DFT results

[HSE06] TbMnAsTe (Pmmn) (remark: 4f levels left out): computed least direct gap = 0.65 eV, computed band gap with spin-orbit coupling = 0.53 eV
[HSE06] Rb2AuBi (Cmcm): computed least direct gap = 1.49 eV, computed band gap with spin-orbit coupling = 1.41 eV
[r2SCAN+U] ZnCo2MnO4 (I-42m): computed least direct gap = 1.07 eV
[HSE06] Na4Mn2Sc3RhO10 (P3m1): computed least direct gap = 2.87 eV
[HSE06] K3LiGe2Si2 (Pnma): computed least direct gap = 1.78 eV, computed band gap with spin-orbit coupling = 1.78 eV
[r2SCAN] Be2SiON2 (I-4m2): computed least direct gap = 5.11 eV
[r2SCAN+rVV10] Au2SiTe3 (P2_1/c), no spin: computed least direct gap = 0.37 eV
[HSE06] Cd4MnFe4Al6S20 (I-42m): computed least direct gap = 2.14 eV